Computed values

Within r²SCAN, O on N's site next to interstitial O in beta-Si3N4 (space group P63/m) (in its lowest form at each charge) (remark: not checked against measurements) is found to have a minimum eigenvalue of the elastic dipole tensor P(q = -3), electron chemical potential at the VBM (positive for a defect that expands the host) of -0.7 eV, a middle eigenvalue of the elastic dipole tensor, charge state -3, EF at the valence band maximum (positive for lattice expansion) of 5.5 eV and a highest principal component of the elastic dipole tensor, P_max (charge state -3, Fermi level at the valence band maximum, positive for expansion of the host) of 21.9 eV.
gaseous CFCl2I⁺ (doublet, cation of: dichlorofluoroiodomethane) was studied in ωB97X-D3(BJ), where its carbon–fluorine distance equals 1.311 Å, its shortest C–Cl bond length (central atom to ligand) equals 1.702 Å, its maximum centre-to-ligand C–Cl distance equals 1.754 Å, its carbon–iodine distance equals 2.205 Å, its angle subtended at C by two Cl atoms equals 115 ° and its smallest Cl–C–F bond angle equals 112 °.
the gas-phase reaction TiCpBr3 → TiCpBr2 + Br was studied in ωB97M(2)//PBE0-D3(BJ), where its enthalpy of bond dissociation at 298 K equals 301.8 kJ/mol.
The etch reaction ZnF2(s) + pyridine(g) → ZnF2(py)(g) (py = pyridine) of bulk ZnF2 (space group P42/mnm) was studied in HSE06-D3(BJ)//r2SCAN+rVV10 (remark: only r2SCAN+rVV10 has a lab check's verdict), where its overall reaction energy per removed atom equals 1.45 eV.